DFT results

Formula	Space group	Case	Method	Result
B4 Fe2 Mo1	#71	-0.5% uniaxial strain along [010]	PBEsol	average DOS within approximately ±0.2 eV of the Fermi level 0.546 states/eV per atom; spin polarization ratio near the Fermi energy -63.81 %; largest on-site spin moment 0.726 μB; energy relative to the unstrained structure 0.259 meV/atom; uniaxial stress (+ tensile, − compressive) -1.551 GPa
FePt2Ni	P4/mmm	-	PBE	atomic volume 13.8 Å3/atom